ZrCuGa (space group Pnma) by MACE-MPA-0 (machine-learned potential) → lowest optical phonon frequency at Γ (imaginary shown as negative) 68.24 cm⁻¹
tetragonal NbKO3, substitutional sodium on the potassium site (NaK), 1 out of 8 by HSE → substitutional energy 0.14 eV
hexagonal PbS (space group P63/mmc, no. 194) by r²SCAN → unit-cell edge length a 4.122 Å, lattice parameter c 7.336 Å
triclinic Al3In4P4As3 (space group P1, no. 1) by r²SCAN → unit-cell edge length a 4.094 Å, unit cell dimension b 7.079 Å, lattice parameter c 12.34 Å
UNI (space group P4/nmm), sheet, 2 layers by HSE06+D3(BJ) (remark: doubtful) → electron affinity 3.80 eV
tetragonal CoZrGe (space group P4/nmm, no. 129), (0 0 1)-oriented surface, 12.8 Å thick film by PBEsol+DMFT → calculated band gap E_g 0.00 eV
trigonal B6P2AsSb3 (space group P3m1, no. 156), neutral missing antimony atom (VSb) (site 2 of 3), 48 atoms per supercell by r2SCAN+rVV10 (remark: doubtful: the moment doesn't fit the electron count, so bands are partly filled on this k-mesh) → net μ_spin per cell 0.888 μ_B, max. atomic spin moment m_s 0.345 μ_B
TiPd2 (space group I4/mmm) by SG4 → average DOS within approximately ±0.4 eV of the Fermi level 0.653 states/eV per atom
orthorhombic Cu3Ca2O5 (space group Cmmm, no. 65) by MACE-MPA-0 (machine-learned potential) → volume 12.1 A^3/atom
tetragonal ZnAgTi4 (space group P4/mmm, no. 123) by WC → average DOS within approximately ±0.4 eV of the Fermi level 0.836 states/eV per atom
monoclinic Sr2ZnPBi (space group P21/m, no. 11), (0 1 0)-oriented surface, 8.9 Å thick film by r2SCAN+SOC (remark: doubtful: it includes the strain energy of another functional's geometry) → surface formation energy 0.77 J/m²
La3CrO (space group Pm-3m) by LAK → total magnetic moment per atom 0.74 μB/atom
monoclinic ordered Mg0.75Zn0.25O (space group C2/c, no. 15), substitutional lithium on the magnesium site (LiMg) (site 2 of 2), 1 out of 12 by GGA-PBEsol (remark: doubtful) → net μ_spin per cell 0.195 μ_B, max. atomic spin moment m_s 0.034 μ_B
triclinic Pd8PtAs2 (space group P-1, no. 2) by HSE → average DOS within approximately ±0.4 eV of the Fermi level 0.472 states/eV per atom
tetragonal VSiSb (space group P4/nmm, no. 129), (1 0 0)-oriented surface, 3.5 Å thick film by r2SCAN+SOC → electron affinity 4.52 eV
orthorhombic Ni10As2TeSe3 (space group Amm2, no. 38) by SevenNet-l3i5 (machine-learned potential) (remark: doubtful: it includes the strain energy of another functional's geometry) → Ni5AsTe2–Ni5AsSe2 mixing energy (I4/mmm endmembers as reference) -1.492 meV atom⁻¹
PdN2O6, neutral missing nitrogen atom (VN) in a sheet, 36-atom supercell, referenced to the pure elements by SevenNet-l3i5 (machine-learned potential) → defect formation enthalpy ΔH_f 1.82 eV
tetragonal Cs2AsBr5 (space group I4mm, no. 107), substitutional potassium on the cesium site (KCs), 1 out of 8 by HSE → substitutional energy 0.34 eV
orthorhombic Tl2O2ClBr (space group Pmm2, no. 25), isolated sheet, 1L by MS1 (remark: doubtful) → hole effective mass m_h* harmonically averaged over directions 1.969 m₀
monoclinic HfPbO3 (space group P21/m, no. 11), (0 1 0)-oriented surface, 8.6 Å thick film by GGA-PBEsol → IP 5.30 eV
V3PO7, (11-20)-oriented slab, ca. 8 Å thick, in the ordered crystal's own setting, outermost V sites occupied by Ti by HSE → max. atomic spin moment m_s 2.194 μ_B
tetragonal Rh2YAs2 (space group P4/nmm, no. 129), (1 0 0)-oriented surface, 8.3 Å thick film by MS1 → average DOS within approximately ±0.2 eV of the Fermi level 0.468 states/eV per atom
TaHf2SSe5, neutral missing selenium atom (VSe) (site 1 of 5) in a sheet, 27 atoms per supercell by GGA-PBEsol → E_vac − E_F 4.89 eV
CoC4N2H4Cl2, neutral C-on-Cl antisite in a sheet, 26-atom cell by r2SCAN+rVV10 (remark: doubtful) → IP 4.77 eV
tetragonal Bi2Sr5O2 (space group P4/mmm, no. 123), substitutional barium on the strontium site (BaSr) (12-fold site), 1 out of 20 by DD-r2SCANH → calculated largest energy gap near the Fermi level 1.529 eV, calculated gap between the highest occupied and lowest unoccupied levels 1.529 eV
tetragonal Ir3Nb2Mg (space group P4/mmm, no. 123), (1 1 0)-oriented surface, 6.2 Å thick film by PET-OMAD-S (machine-learned potential) → surface formation energy 2.50 J/m²
tetragonal Pd2Sc3Mg (space group P4/mmm, no. 123) by MACE-MPA-0 (machine-learned potential) → volume 19.7 A^3/atom
orthorhombic IrBaAs2 (space group Cmcm, no. 63) by DFT-LDA → average DOS within approximately ±0.2 eV of the Fermi level 0.433 states/eV per atom
tetragonal Ni5Sc4Sr (space group P4/mmm, no. 123) by WC → average DOS within approximately ±0.2 eV of the Fermi level 0.641 states/eV per atom
In2Ga2AsSb3 (space group Amm2), neutral Ga vacancy (next to 2 As and 2 Sb), 32-atom cell, from the pure elements by DFT-LDA (remark: doubtful: it includes the strain energy of another functional's geometry) → defect formation enthalpy ΔH_f 2.39 eV
orthorhombic Zn5Sc6Si (space group Cmmm, no. 65), neutral missing scandium atom (VSc) (8-fold site), 36-atom supercell, referenced to the pure elements by r2SCAN+rVV10 → defect formation enthalpy ΔH_f 2.31 eV
rhombohedral FeCr3Mn2O8 (space group R-3m, no. 166) by r²SCAN → max. atomic spin moment m_s 4.058 μ_B